Calculated properties

Calculations on post-perovskite calcium tin oxide with py-sc-fermi, on r²SCAN's energies with HSE06's band edges yield a base-10 logarithm of the conduction-band electron concentration (cm⁻³) at T = 300 K of 15.8, an E_C − E_F at 300 K of 0.17 eV and a log10 of the dissolved n-type dopant concentration (atoms/cm³) of 16.5.